Calculated properties

diffusion of the pair of substitutional Cl and a vacancy on Ni sites along the Σ5 (210)[001] symmetric tilt grain boundary in CsCl-type NiAl; PBEsol (remark: not checked against measurements); E_segr vs the same defect in bulk NiAl (<0 = bound): -1.65 eV